Calculated properties

Formula; Symmetry; Functional; Result
Sr3RhCu; P21/m; DFT (r2SCAN); "colour CIELAB (L*) 77; colour CIELAB (a*) -1; colour CIELAB (b*) 2; colour CIELAB (C*) 2"
C₁₂H₁₀N₂O₄SZn; C2/c, #15; r2SCAN+rVV10; mean electron effective mass 8.40 m_e
Na6Fe2(CO3)4(SO4); Fddd; r2SCAN+U; "electrons per atom (filled shells, O 2p) 4.9; band centre from the valence band top (filled shells, O 2p) -4.53 eV"
Ba₅GeBi₂; Pnma, #62; r2SCAN+rVV10; mean electron effective mass 0.62 m_e
Cs₂MoBr₄Cl₂; C2/m, #12; r2SCAN+U+rVV10; Curie Weiss temperature 5.0 K
PdBr₄Cl; P1̄, #2; r2SCAN+rVV10; "electron mass (at 19° from [11−1]) 4.0 m_e; electron mass (at 15° from [011]) 9.4 m_e; electron mass (at 18° from [1−10]) 22 m_e"
Ca₂RhAu; P4/mmm, #123; DFT (r2SCAN); "width of hyperbolic range 0.00 eV; mean interband ε2 from 800 to 2500 nm 40"
Y₆Cu₅Al; Cmmm, #65; DFT (r2SCAN); "interband ε2 (0.5 eV) 73; interband ε2 (0.75 eV) 51; interband ε2 (1 eV) 32; interband ε2 (1.25 eV) 17; interband ε2 (1.5 eV) 12; interband ε2 (2 eV) 9.9"
Sc₄Zr₂Ga₃N₃; C2/c, #15; DFT (r2SCAN); "electrons per atom (filled shells, Ga 4p) 2.3; band centre from the Fermi level (filled shells, Ga 4p) -1.92 eV; electrons per atom (filled shells, N 2p) 4.1; band centre from the Fermi level (filled shells, N 2p) -4.40 eV"
ThCl4; I41/amd; r2SCAN+rVV10; "elastic constant (C11) 113 GPa; elastic constant (C12) 17.8 GPa; elastic constant (C13) 23.1 GPa; elastic constant (C33) 43.7 GPa; elastic constant (C44) 17.2 GPa; elastic constant (C66) 12.0 GPa"
Y₃Pd₂PtIn₃; P6̄2m, #189; DFT (r2SCAN); "field gradient Vzz (In) -4.45 ×10²¹ V/m²; field gradient's asymmetry (In) 0.74; quadrupole coupling size (In) 83.1 MHz; highest NQR line (In) 13.2 MHz"
Sr2Ir3PdGa4; P-4m2; DFT (r2SCAN); formation energy -0.68 eV/atom